Formula & Space group & Functional & Result & measured \\
\hline
CaIn2Si2O8 & P21/c & r²SCAN & Psp 0.0 μC cm⁻² & - \\
Bi6CoO8(SO4)2 & C2 & r2SCAN+U & Psp 39.5 μC cm⁻²; upper bound on the polarization switching barrier 38.6 meV atom⁻¹ & - \\
SnBeN2 & Pna2_1, No. 33 & r²SCAN & Psp 136 μC cm⁻²; upper bound on the polarization switching barrier 231 meV atom⁻¹; polar well depth ΔE per atom (upper bound) 231 meV atom⁻¹; upper limit of the intrinsic coercive field 39.0 MV/cm; E_nonpolar − E_polar 231 meV atom⁻¹ & - \\
SrGe3Se4 & Pm, No. 6 & r2SCAN+rVV10 & Psp 61.7 μC cm⁻²; upper bound on the polarization switching barrier 58.5 meV atom⁻¹; polar well depth ΔE per atom (upper bound) 58.5 meV atom⁻¹; upper limit of the intrinsic coercive field 18.3 MV/cm; E_nonpolar − E_polar 58.5 meV atom⁻¹ & - \\
YNaP2O7 & P2_1, No. 4 & r²SCAN & Psp 0.9 μC cm⁻²; upper bound on the polarization switching barrier 10.1 meV atom⁻¹; polar well depth ΔE per atom (upper bound) 10.1 meV atom⁻¹; E_nonpolar − E_polar 10.1 meV atom⁻¹ & - \\
Mg2CrNb2O8 & C2/c & r2SCAN+U & Psp 0.0 μC cm⁻² & - \\
VCrIn2O6 & R3, No. 146 & r2SCAN+U & Psp 75.2 μC cm⁻²; upper bound on the polarization switching barrier 68.8 meV atom⁻¹ & - \\
V2Zn4O9 & P2_1, No. 4 & r²SCAN & Psp 13.9 μC cm⁻²; upper bound on the polarization switching barrier 7.3 meV atom⁻¹; polar well depth ΔE per atom (upper bound) 5.0 meV atom⁻¹; upper limit of the intrinsic coercive field 24.6 MV/cm; E_nonpolar − E_polar 5.1 meV atom⁻¹ & - \\
Ca2TaN3 & Cmc21 & r²SCAN & Psp 55.4 μC cm⁻²; upper bound on the polarization switching barrier 50.0 meV atom⁻¹; polar well depth ΔE per atom (upper bound) 50.0 meV atom⁻¹; upper limit of the intrinsic coercive field 14.7 MV/cm; E_nonpolar − E_polar 50.0 meV atom⁻¹ & - \\
perovskite-type NbRbO3 & Amm2, No. 38 & r²SCAN & Psp 59.3 μC cm⁻²; upper bound on the polarization switching barrier 23.7 meV atom⁻¹; polar well depth ΔE per atom (upper bound) 23.7 meV atom⁻¹; upper limit of the intrinsic coercive field 7.2 MV/cm; E_nonpolar − E_polar 23.7 meV atom⁻¹ & - \\
ferroelectric Ta2Bi2SrO9 & - & r²SCAN & Psp 38.4 μC cm⁻²; upper bound on the polarization switching barrier 4.1 meV atom⁻¹; polar well depth ΔE per atom (upper bound) 4.1 meV atom⁻¹; upper limit of the intrinsic coercive field 1.9 MV/cm; E_nonpolar − E_polar 4.1 meV atom⁻¹ & spontaneous polarisation 5.8 μC/cm² (ceramic, 298 K) \\
ScNi2BiO6 & R3, No. 146 & r2SCAN+U & Psp 86.0 μC cm⁻²; upper bound on the polarization switching barrier 210 meV atom⁻¹; polar well depth ΔE per atom (upper bound) 55.9 meV atom⁻¹; upper limit of the intrinsic coercive field 111 MV/cm; E_nonpolar − E_polar 55.9 meV atom⁻¹ & - \\
ZnCaSrSbP & Cmc2_1, No. 36 & r2SCAN+rVV10 & Psp 36.2 μC cm⁻²; upper bound on the polarization switching barrier 116 meV atom⁻¹; polar well depth ΔE per atom (upper bound) 80.8 meV atom⁻¹; upper limit of the intrinsic coercive field 56.5 MV/cm; E_nonpolar − E_polar 80.8 meV atom⁻¹ & - \\
Sn3Ba14As12 & R3, No. 146 & r2SCAN+rVV10 & Psp 16.3 μC cm⁻²; upper bound on the polarization switching barrier 70.7 meV atom⁻¹; polar well depth ΔE per atom (upper bound) 70.7 meV atom⁻¹; upper limit of the intrinsic coercive field 33.0 MV/cm; E_nonpolar − E_polar 70.7 meV atom⁻¹ & - \\
double perovskite MgLa2GeO6 & - & r²SCAN & Psp 0.0 μC cm⁻² & - \\
Sn2Mg3O7 & Cmc2_1, No. 36 & r²SCAN & Psp 23.8 μC cm⁻²; upper bound on the polarization switching barrier 68.6 meV atom⁻¹; polar well depth ΔE per atom (upper bound) 68.6 meV atom⁻¹; upper limit of the intrinsic coercive field 90.8 MV/cm; E_nonpolar − E_polar 68.6 meV atom⁻¹ & - \\
VP2O7 & Fdd2, No. 43 & r2SCAN+U & Psp 43.1 μC cm⁻²; upper bound on the polarization switching barrier 76.6 meV atom⁻¹ & - \\
brownmillerite GaScSr2O5 & - & r²SCAN & Psp 1.0 μC cm⁻²; upper bound on the polarization switching barrier 20.0 meV atom⁻¹; polar well depth ΔE per atom (upper bound) 20.0 meV atom⁻¹; upper limit of the intrinsic coercive field 369 MV/cm; E_nonpolar − E_polar 20.0 meV atom⁻¹ & - \\
CuNa2KO2 & I4mm, No. 107 & r²SCAN & Psp 21.3 μC cm⁻²; upper bound on the polarization switching barrier 6.9 meV atom⁻¹; polar well depth ΔE per atom (upper bound) 3.3 meV atom⁻¹; upper limit of the intrinsic coercive field 12.6 MV/cm; E_nonpolar − E_polar 3.3 meV atom⁻¹ & - \\
Hg2CdS3 & Cmc21 & r2SCAN+rVV10 & Psp 52.5 μC cm⁻²; upper bound on the polarization switching barrier 83.5 meV atom⁻¹; polar well depth ΔE per atom (upper bound) 83.5 meV atom⁻¹; upper limit of the intrinsic coercive field 17.2 MV/cm; E_nonpolar − E_polar 83.5 meV atom⁻¹ & - \\
Al3CrO6 & R3 & r2SCAN+U & Psp 115 μC cm⁻²; upper bound on the polarization switching barrier 248 meV atom⁻¹; polar well depth ΔE per atom (upper bound) 63.6 meV atom⁻¹; upper limit of the intrinsic coercive field 118 MV/cm; E_nonpolar − E_polar 63.6 meV atom⁻¹ & - \\
MgZn7O8 & P3m1 & r²SCAN & Psp 83.7 μC cm⁻²; upper bound on the polarization switching barrier 48.5 meV atom⁻¹; polar well depth ΔE per atom (upper bound) 48.5 meV atom⁻¹; upper limit of the intrinsic coercive field 20.7 MV/cm; E_nonpolar − E_polar 48.5 meV atom⁻¹ & - \\
hexagonal GaYO3 & P6_3cm, No. 185 & r²SCAN & Psp 6.5 μC cm⁻²; upper bound on the polarization switching barrier 3.0 meV atom⁻¹; polar well depth ΔE per atom (upper bound) 3.0 meV atom⁻¹; upper limit of the intrinsic coercive field 9.2 MV/cm; E_nonpolar − E_polar 3.0 meV atom⁻¹ & - \\
LiCl & P6_3mc, No. 186 & r²SCAN & Psp 29.1 μC cm⁻²; upper bound on the polarization switching barrier 17.2 meV atom⁻¹; polar well depth ΔE per atom (upper bound) -1.4 meV atom⁻¹; upper limit of the intrinsic coercive field 13.0 MV/cm; E_nonpolar − E_polar 17.2 meV atom⁻¹ & - \\
MoO5P & Cc, No. 9 & r2SCAN+U & Psp 50.7 μC cm⁻²; upper bound on the polarization switching barrier 30.6 meV atom⁻¹ & - \\
beta-GaLiO2 & - & r²SCAN & Psp 88.9 μC cm⁻²; upper bound on the polarization switching barrier 53.6 meV atom⁻¹; polar well depth ΔE per atom (upper bound) 47.4 meV atom⁻¹; upper limit of the intrinsic coercive field 27.7 MV/cm; E_nonpolar − E_polar 47.4 meV atom⁻¹ & - \\
La3TeO9B & P6_3, No. 173 & r²SCAN & Psp 36.4 μC cm⁻²; upper bound on the polarization switching barrier 76.4 meV atom⁻¹; polar well depth ΔE per atom (upper bound) 76.4 meV atom⁻¹; upper limit of the intrinsic coercive field 47.7 MV/cm; E_nonpolar − E_polar 76.4 meV atom⁻¹ & - \\
AlScSr2S5 & Cmc2_1, No. 36 & r²SCAN & Psp 33.4 μC cm⁻²; upper bound on the polarization switching barrier 173 meV atom⁻¹; polar well depth ΔE per atom (upper bound) 173 meV atom⁻¹; upper limit of the intrinsic coercive field 91.6 MV/cm; E_nonpolar − E_polar 173 meV atom⁻¹ & - \\
ZrMnSr2S5 & Cmc2_1, No. 36 & r²SCAN & Psp 29.8 μC cm⁻²; upper bound on the polarization switching barrier 41.0 meV atom⁻¹; polar well depth ΔE per atom (upper bound) 41.0 meV atom⁻¹; upper limit of the intrinsic coercive field 45.5 MV/cm; E_nonpolar − E_polar 41.0 meV atom⁻¹ & - \\
ScLuO3 & P6_3cm, No. 185 & r²SCAN & Psp 7.8 μC cm⁻²; upper bound on the polarization switching barrier 2.3 meV atom⁻¹; polar well depth ΔE per atom (upper bound) 2.3 meV atom⁻¹; upper limit of the intrinsic coercive field 5.6 MV/cm; E_nonpolar − E_polar 2.3 meV atom⁻¹ & - \\
LiNbO3-type TiMgO3 & R3c, No. 161 & r²SCAN & Psp 109 μC cm⁻²; upper bound on the polarization switching barrier 105 meV atom⁻¹; polar well depth ΔE per atom (upper bound) 105 meV atom⁻¹; upper limit of the intrinsic coercive field 23.8 MV/cm; E_nonpolar − E_polar 105 meV atom⁻¹ & - \\
GaAlN2 & P3m1 & r²SCAN & Psp 135 μC cm⁻²; upper bound on the polarization switching barrier 212 meV atom⁻¹; polar well depth ΔE per atom (upper bound) 212 meV atom⁻¹; upper limit of the intrinsic coercive field 42.8 MV/cm; E_nonpolar − E_polar 212 meV atom⁻¹ & - \\